DFT results

1. SbAsP6 (space group R3): LDA hole effective mass (harmonic mean over directions) 0.354 m0, isotropic shear modulus μ (Hill approximation) 18.27 GPa, Young's modulus (Voigt–Reuss–Hill average) 48.24 GPa, C11 77.93 GPa, C12 39.90 GPa, C13 33.68 GPa
2. Ge3O8V (space group Immm, orthorhombic): r²SCAN (remark: doubtful) hole effective mass (harmonic mean over directions) 2.784 m0
3. Ga2Te5 (space group I4/m, tetragonal): mTASK hole effective mass (harmonic mean over directions) 0.443 m0
4. CaTlBr3 (space group P21/m): rVV10 hole effective mass (harmonic mean over directions) 0.859 m0
5. BaSrW2O8 (space group I-4m2): r²SCAN (remark: doubtful) hole effective mass (harmonic mean over directions) 2.553 m0
6. GaGeScTe4 (space group I-4, tetragonal): optB88-vdW (remark: doubtful: the gap is so narrow that the bands may be inverted) hole effective mass (harmonic mean over directions) 0.617 m0
7. Br3CsIn (space group R-3, rhombohedral): LDA hole effective mass (harmonic mean over directions) 0.533 m0
8. O3SiSr (space group R-3m, rhombohedral): r²SCAN (remark: doubtful: two programs disagree under PBEsol) hole effective mass (harmonic mean over directions) 1.380 m0
9. Cl5FLuY (space group I4mm, tetragonal): r²SCAN (remark: doubtful) hole effective mass (harmonic mean over directions) 1.442 m0
10. AsSe2 (space group C2, monoclinic), two-dimensional crystal, 1 layer: LDA hole effective mass (harmonic mean over directions) 0.440 m0
11. Cd3Mg3SSeTe4 (space group Cm, monoclinic): PBEsol hole effective mass (harmonic mean over directions) 0.287 m0
12. Ca3MgO8 (space group R-3, rhombohedral): PBEsol hole effective mass (harmonic mean over directions) 1.812 m0, mixing energy relative to MgO2 and CaO2 in the Pa-3 structure 19.59 meV/atom
13. I2Mg (space group R-3m, rhombohedral): LDA hole effective mass (harmonic mean over directions) 0.551 m0
14. CsVCl6 (space group F-43m): HSE06 (remark: doubtful) hole effective mass (harmonic mean over directions) 2.927 m0
15. BeHg3S4 (space group I-42m): PBEsol hole effective mass (harmonic mean over directions) 0.164 m0, isotropic shear modulus μ (Hill approximation) 23.06 GPa, Young's modulus (Voigt–Reuss–Hill average) 62.19 GPa, C11 88.03 GPa, C12 59.10 GPa
16. CaCu3Ge2O12Si2 (space group C2/m, monoclinic): optB86b-vdW+U+SOC hole effective mass (harmonic mean over directions) 3.638 m0, maximum site-projected spin moment 0.724 μB, largest single-atom μ_orb (magnitude) 0.148 μB
17. BeGeNa2Se4 (space group I-4, tetragonal): HSE06 hole effective mass (harmonic mean over directions) 0.517 m0
18. I6Pb5S2 (space group C2/m, monoclinic), two-dimensional crystal, 2 layers: r2SCAN+rVV10 hole effective mass (harmonic mean over directions) 0.877 m0
19. As2CoRhS2 (space group P21, monoclinic): revTPSS (remark: doubtful) hole effective mass (harmonic mean over directions) 0.453 m0
20. CdPb4S2SeTe2 (space group C2/m, monoclinic): r²SCAN hole effective mass (harmonic mean over directions) 0.273 m0, mixing energy relative to Pb4CdSe3Te2 and Pb4CdS3Te2 in the R-3m structure 0.336 meV/atom
21. ordered Sn0.5Ge0.5Se (space group P21/c, monoclinic), two-dimensional crystal, 1 layer: LDA hole effective mass (harmonic mean over directions) 0.249 m0
22. BrF3PdRb2 (space group Amm2, orthorhombic): vdW-DF-C09 (remark: doubtful) hole effective mass (harmonic mean over directions) 2.279 m0
23. ordered As2S1.5Te1.5 (space group Cm, monoclinic): r2SCAN+D3(BJ) hole effective mass (harmonic mean over directions) 0.289 m0
24. AuH2Li (space group R-3m, rhombohedral): mTASK hole effective mass (harmonic mean over directions) 0.192 m0
25. AgFrS (space group Cmcm, orthorhombic): HSE06 hole effective mass (harmonic mean over directions) 1.037 m0
26. ordered MoS1.5Te0.5 (space group C2/m, monoclinic), two-dimensional crystal, 3 layers: rVV10 hole effective mass (harmonic mean over directions) 0.773 m0
27. FePdSb2Ti2 (space group I-42d, tetragonal): PBEsol (remark: doubtful) hole effective mass (harmonic mean over directions) 0.741 m0
28. PdPtS8Sn2 (space group P-1, triclinic): r2SCAN+D3(BJ) hole effective mass (harmonic mean over directions) 0.654 m0, isotropic shear modulus μ (Hill approximation) 28.80 GPa, Young's modulus (Voigt–Reuss–Hill average) 71.54 GPa, mixing energy relative to PdSnS4 and PtSnS4 in the C2/m structure 0.062 meV/atom, Hill-averaged Poisson ratio 0.242
29. NO3SbSr2 (space group Cmcm, orthorhombic): LDA (remark: doubtful) hole effective mass (harmonic mean over directions) 0.700 m0
30. As2BeCs4 (space group R-3m, rhombohedral): LDA hole effective mass (harmonic mean over directions) 0.944 m0, isotropic shear modulus μ (Hill approximation) 6.95 GPa, Young's modulus (Voigt–Reuss–Hill average) 18.32 GPa, C11 27.90 GPa, C12 14.36 GPa, C13 7.34 GPa
31. I2La2O8Sb3Y (space group I4mm, tetragonal): r²SCAN hole effective mass (harmonic mean over directions) 1.107 m0, mixing energy relative to LaY2O4I and LaSb2O4I in the P4/mmm structure -32.23 meV/atom
32. Ca2In2S5 (space group P-3m1): rVV10 hole effective mass (harmonic mean over directions) 0.617 m0, isotropic shear modulus μ (Hill approximation) 16.67 GPa, Young's modulus (Voigt–Reuss–Hill average) 44.12 GPa, C11 75.92 GPa, C12 33.82 GPa